DFT results

IrPt₃Sb₈ (space group R3̄) was studied in r²SCAN, where its states at the Fermi level per eV per atom of its element (Ir 5d) equals 0.22, its states at the Fermi level per eV per atom of its element (Pt 5d) equals 0.053, its states at the Fermi level per eV per atom of its element (Sb 5s) equals 0.016 and its states at the Fermi level per eV per atom of its element (Sb 5p) equals 0.34.
SrTeO3 (space group P21/c) was studied in r²SCAN, where its mean Bader basin volume (Sr) equals 17.0 Å³, its mean Bader basin volume (Te) equals 19.4 Å³ and its mean Bader basin volume (O) equals 16.5 Å³.
Within r²SCAN, MgAu8Al2 (space group C2/m) is found to have an elastic constant (C11) of 152 GPa, an elastic constant (C12) of 120 GPa, an elastic constant (C13) of 98.7 GPa, an elastic constant (C22) of 169 GPa, an elastic constant (C23) of 123 GPa and an elastic constant (C33) of 169 GPa.
Rb₅TcO₄F₂ (space group Amm2) was studied in r²SCAN, where its mean electron effective mass equals 0.72 m_e.
Within r²SCAN, La5Ga2Sb (space group I4/mcm) is found to have a magnetisation of 0.017 T and a spin polarisation at Fermi level of 31 %.
Within r²SCAN, Sc3MgO (space group Cm) is found to have a plasma frequency of 1.78 eV, a rms Fermi velocity of 1.81 ×10⁵ m/s, a resistivity times mean free path of 29.9 ×10⁻¹⁶ Ω m², a lowest plasma frequency of 1.46 eV, a highest plasma frequency of 2.16 eV and a resistivity times mean free path along best axis of 21.4 ×10⁻¹⁶ Ω m².
LuPt (space group Pnma) was studied in r²SCAN, where its colour CIELAB (L*) equals 73, its colour CIELAB (a*) equals 5, its colour CIELAB (b*) equals -2 and its colour CIELAB (C*) equals 5.
Within r²SCAN, TiMnCu₄Ga₂ (space group P4/mmm) is found to have an elastic constant (C11) of 245 GPa, an elastic constant (C12) of 44.8 GPa, an elastic constant (C13) of 127 GPa, an elastic constant (C33) of 162 GPa, an elastic constant (C44) of 92.5 GPa and an elastic constant (C66) of 9.7 GPa.
Within r²SCAN, NiHf3S6 (space group R-3) is found to have a mean Bader basin volume (Ni) of 11.0 Å³, a mean Bader basin volume (Hf) of 12.3 Å³ and a mean Bader basin volume (S) of 24.2 Å³.
SrMgAu₁₀ (space group Pmmm) was studied in r²SCAN, where its field gradient Vzz (Sr) equals 4.22 ×10²¹ V/m², its field gradient's asymmetry (Sr) equals 0.71, its quadrupole coupling size (Sr) equals 31.1 MHz, its highest NQR line (Sr) equals 4.97 MHz, its field gradient Vzz (Mg) equals 2.02 ×10²¹ V/m² and its field gradient's asymmetry (Mg) equals 0.50.
RbCdTiCl6 (space group Cc) was studied in r2SCAN+U+rVV10, where its nearest neighbours (Ti–Cl) equals 2.43 Å, its nearest neighbours (Cd–Cl) equals 2.60 Å and its nearest neighbours (Rb–Cl) equals 3.23 Å.
Th₂Zn₁₇ (space group R3̄m) was studied in r²SCAN (remark: metallic, and in good metals electrons carry most of the heat), where its bulk over shear modulus equals 1.51, its longitudinal sound speed equals 4.71 km/s, its transverse sound speed equals 2.79 km/s, its mean sound speed equals 3.09 km/s, its Debye temperature equals 366 K and its minimum lattice thermal conductivity equals 0.90 W/(m K).
U₄CoGa₁₂ (space group Im3̄m) was studied in r²SCAN, where its bulk modulus equals 98 GPa.
Within r²SCAN, Zn₈Ga₂Al (space group C2/m) is found to have a width of hyperbolic range of 0.00 eV and a mean interband ε2 from 800 to 2500 nm of 62.
Within r²SCAN, Hf₂Zr₃Al (space group Pmc2₁) is found to have an interband ε2 (0.5 eV) of 59, an interband ε2 (0.75 eV) of 52, an interband ε2 (1 eV) of 46, an interband ε2 (1.25 eV) of 42, an interband ε2 (1.5 eV) of 35 and an interband ε2 (2 eV) of 26.
hexagonal perovskite Ba₈CoNb₆O₂₄ was studied in r2SCAN+U, where its mean Bader basin volume (Ba) equals 21.6 Å³, its mean Bader basin volume (Co) equals 9.2 Å³, its mean Bader basin volume (Nb) equals 9.1 Å³ and its mean Bader basin volume (O) equals 13.1 Å³.
Within r²SCAN, Ac₆TcO₁₂ (space group R3̄) is found to have an other spins edge below the valence band top of 1.28 eV and an other spins edge above the conduction band bottom of 0.40 eV.
MgPd2Zn2 (space group P4/mbm) was studied in r²SCAN, where its resistivity times mean free path along worst axis equals 11.7 ×10⁻¹⁶ Ω m².
Within r²SCAN, Y₄Al₃ (space group P6/mmm) is found to have a formation energy of -0.32 eV/atom.
CaY₄Se₅ (space group I4/m) was studied in r²SCAN, where its wavelength (dip in reflectance) equals 430 nm and its reflectance (dip in reflectance) equals 6 %.
Within r²SCAN, Ti₅FeRh₆ (space group Immm) is found to have an electrons per atom (filled shells, Ti 3d) of 2.8, a band centre from the Fermi level (filled shells, Ti 3d) of -2.69 eV, an electrons per atom (filled shells, Fe 3d) of 6.6, a band centre from the Fermi level (filled shells, Fe 3d) of -2.83 eV, an electrons per atom (filled shells, Rh 4d) of 8.3 and a band centre from the Fermi level (filled shells, Rh 4d) of -3.33 eV.
Within r²SCAN, MgRh₃ (space group Imm2) is found to have a permittivity at 633 nm (ε1) of -15 and a permittivity at 633 nm (ε2) of 33.
Within r²SCAN, Ag₄In₃Sn (space group Pmm2) is found to have a unscreened plasma energy of free electrons of 6.53 eV, a least unscreened plasma energy over polarisations of 5.41 eV, a lowest plasmon of 10.69 eV, a plasmonic quality −ε1/ε2 at 633 nm of 1.1, a sunlight absorbed by an opaque piece of 19 % and a daylight through a 10 nm film of 17 %.
Within r2SCAN+U, Cs2MnV2O6Cl2 (space group Cmm2) is found to have a density of 3.56 g/cm³.
La₆AuIn₂ (space group P6̄2m) was studied in r²SCAN, where its field gradient Vzz (In) equals 16.8 ×10²¹ V/m², its field gradient's asymmetry (In) equals 0.09, its quadrupole coupling size (In) equals 313 MHz and its highest NQR line (In) equals 52.1 MHz.
Within r²SCAN, MgCo2RuC (space group P4/mmm) is found to have a calculated band gap of 0.00 eV.
Within r²SCAN, Rh₂Ir₃ (space group I4/mmm) is found to have a nearest neighbours (Ir–Ir) of 2.69 Å and a nearest neighbours (Rh–Ir) of 2.70 Å.
Cu₁₀Mn₂Sb₄S₁₃ (space group I4̄2m) was studied in HSE, where its calculated least direct gap equals 1.83 eV and its calculated band gap with spin-orbit coupling equals 1.57 eV.
Cs₂Zn₃Se₄ (space group Ibam) was studied in r2SCAN+rVV10, where its hole mass (along b) equals 1.6 m_e, its hole mass (along a) equals 1.6 m_e and its hole mass (along c) equals 2.4 m_e.
Hg₃(SO₄)₂(OH)₂·H₂O (space group C2/c) was studied in r2SCAN+rVV10, where its nearest neighbours (H–O) equals 0.98 Å, its nearest neighbours (S–O) equals 1.47 Å and its nearest neighbours (Hg–O) equals 2.08 Å.
ordered LiBr₀.₈Cl₀.₂ (space group P3m1) was studied in r²SCAN, where its hole mass (in the ab plane) equals 2.0 m_e.
CeTh2O6 (space group P-3m1) was studied in r²SCAN, where its volume equals 14.2 Å³/atom.